DFT results

Crystal  Space group  Method  Mean atomic volume [A^3/atom]
tetragonal O4 Sn2 Th1  I4/mmm  r²SCAN  17